HSE06 predicts that F$_6$LiMgSc in No. 102 has a computed bandgap of 9.17 eV.
r2SCAN predicts that CuNbV in No. 11 has a computed bandgap of 0.00 eV.
r2SCAN gives SrIn in Pmma a computed bandgap of 0.00 eV.
HSE06 predicts that Na$_2$S$_5$SiTi in No. 36 has a computed bandgap of 2.17 eV.